DFT results

antiferrodistortive STO, H at an interstitial site next to substitutional Mg on the Ti site (H$_{\mathrm{i}}$–Mg$_{\mathrm{Ti}}$), charge 0, spin 1/2, about C1 symmetry, nucleus: Sr with 12 O at 2.61 to 2.92 Å, 2.81 Å from the atom with the most spin
functional: PBEsol on HSE06 geometries
remark: this charge is never the stable one; some of the distortion may be the host's own; the isotropic part lacks core polarization
isotropic hyperfine interaction constant A$_{iso}$ for ⁸⁷Sr: 2.40 MHz
axial part (A∥ − A$_{iso}$)/2 of the ⁸⁷Sr hyperfine interaction: -0.12 MHz

ordered Hf$_{0.5}$Zr$_{0.5}$O$_2$ in Pc, No. 7, substitutional Sr on the Hf site next to substitutional Sr on the Hf site (SrHf–SrHf), polar orthorhombic phase, Hf and Zr in alternate (001) planes, charge -1, spin 1/2, about C1 symmetry, nucleus: Sr with 8 O at 2.34 to 3.08 Å, part of the defect, 3.51 Å from the atom with the most spin
functional: HSE
remark: this charge is never the stable one; the isotropic part lacks core polarization
isotropic hyperfine interaction constant A$_{iso}$ for ⁸⁷Sr: -0.12 MHz
axial part (A∥ − A$_{iso}$)/2 of the ⁸⁷Sr hyperfine interaction: -0.07 MHz